CaZn4Ge3 (P4/mmm), Ga substituting for Ge (5-fold site), 1 in 12 / HSE06 / energy of substitution -0.25 eV
Ti2MoCo (Fm-3m, no. 225), Hf incorporated on the Ti sublattice, substituted fraction x = 1/16 / PBEsol / energy of substitution 0.37 eV
Ba2BiSbO6 (C2/m), (010) surface, 9.0 Å film / HSE06 / nearest-neighbor distance averaged over all atoms 2.137 Å / film thickness t from the outermost nuclear positions 8.361 Å / shortest interatomic contact 1.913 Å
ordered Ba0.5Sr0.25Ca0.25 (P4mm, no. 99), neutral Ba self-interstitial, cell size N_atoms = 32 / r²SCAN / density of electronic states g(E) within roughly 0.4 eV on either side of the Fermi level 1.323 states/eV per atom
CaScPt2Al (I-4m2) / PBEsol (remark: without LO-TO splitting) / maximum zone-center phonon frequency (no LO-TO splitting) 326 cm-1
(10-10) Ba2MgSn6 surface (P-3m1, no. 164), 18.0 Å thick / PBEsol / calculated energy band gap 0.00 eV
V4CP2N (P-3m1, no. 164) / PBEsol+DMFT / highest long-lived on-site d-electron moment in the paramagnetic (PM) phase 0.230 μB / instantaneous d-shell moment (maximum over sites) 1.819 μB
PtPd6Cu (Fm-3m, no. 225), neutral Pd vacancy, cell size N_atoms = 32 / v2-sregTM / density of electronic states g(E) within roughly 0.4 eV on either side of the Fermi level 1.354 states/eV per atom